DFT results

Compound	Functional	Length of the breaking Ta-H bond in the transition state [Å]	Rigid-slab imaginary frequency at the first-order saddle point, given as a positive number [1/cm]	net QTAIM charge on the adsorbate in the transition state [e]	ZPE correction to the forward barrier [eV]
reaction TaH2Cp2* → TaHCp2* + H* on N-terminated ε-TaN(10-11)	rev-vdW-DF2	2.47	750	-0.94	-0.12